DFT results

We ran MS2 on Ba3MgTa2O9 (P-3m1) (at 3 GPa) (remark: doubtful) and found that its orientationally averaged effective hole mass (harmonic average) is 1.271 m₀.